First-principles data

r²SCAN run on CdMnVO5 in No. 55 finished: density = 5.50 g/cm³, energy above competing phases = 34 meV/atom, cohesive energy = 5.00 eV/atom